Computed values

Calculations on Ge2Bi2Se2Te3 (space group Cm, No. 8) with MACE-MPA-0 (machine-learned potential) yield a volume per atom of 31.7 Å3/atom.